Calculated properties

Within r2SCAN meta-GGA, a Si dangling bond (backed by one Ge, one O and one Si) with added OH near the interface of SiO2 on Si0.5Ge0.5(001) strained to Si (0.7 Å into the Si0.5Ge0.5 from interface 2) (remark: one site in one model; shallow levels aren't counted; a lower structure may be missing) is found to have an equilibrium defect charge state across the full band gap of Si0.5Ge0.5 of 0.00 e.